Calculated properties

BaSrAsI (R3m) was studied in HSE06 hybrid DFT (remark: doubtful), where its harmonic mean of the directional hole effective masses equals 0.804 m_0.
Within DFT (PBEsol), GdIr2Si2 (I4/mmm) (+1% biaxial strain in the (001) plane) is found to have a N(E) within ~0.4 eV of EF of 0.371 states/eV per atom, a highest phonon frequency at q = 0 for the cell used in the calculation of 485.2 cm-1, a largest local magnetic moment (spin contribution) of 7.016 Bohr magnetons, an elastic strain energy of 3.997 meV atom⁻¹ and a mean in-plane stress σ∥ (positive = tensile) of 3.877 GPa.
Within HSE06 hybrid DFT, ordered ZnS0.25Se0.75 (P3m1) (at 4.5 GPa) is found to have a theoretical smallest valence-to-conduction band gap at the same k-point of 2.704 eV.
Within PET-OMat-S (machine-learned potential), Ge2Sn5C (Pmm2) is found to have a lowest optical phonon frequency at Γ (imaginary shown as negative) of 30.49 cm-1.
Cd2PtAg (P4/mmm) was studied in r2SCAN+SOC, where its theoretical electronic band gap equals 0.00 eV.
LuWN3 (P21/m) was studied in B3PW91, where its theoretical electronic band gap equals 2.52 eV.
Within r2SCAN meta-GGA, Mg2CdHgTe4 (I-4) (remark: without LO-TO splitting) is found to have an ω_max(Γ) of 256 cm-1.
Within DFT (PBEsol), LiInSSe (I212121) (+1.5% uniaxial strain along [100]) is found to have an average volume per atom of 24.1 A^3/atom.
Within r2SCAN meta-GGA, TaRuPtPd (Pmmm) is found to have a theoretical electronic band gap of 0.00 eV.
Within r2SCAN0, Ba2SrO3 (P-3m1) is found to have a theoretical electronic band gap of 4.71 eV.
Within r2SCAN meta-GGA, orthorhombic InVO4 (+1.6% uniaxial strain along [100], other dimensions held) is found to have a static relative permittivity of 9.1.
ordered AlSb0.25P0.75 (P21) (on the lattice of Al4SbAs3) was studied in DFT (PBEsol), where its theoretical smallest valence-to-conduction band gap at the same k-point equals 0.397 eV.